| formula | functional | remark | Mo-O distance in the transition state (breaking bond) [Å] | net Bader charge on the adsorbate in the transition state [e] | zero-point correction to the forward barrier [eV] |
|---|---|---|---|---|---|
| MoO$_{2}$I(ads) → MoOI(ads) + O(ads) on Si-terminated Mo$_{5}$Si$_{3}$(110) | rev-vdW-DF2 | the saddle has no imaginary mode on a rigid slab | 2.78 | -0.87 | -0.02 |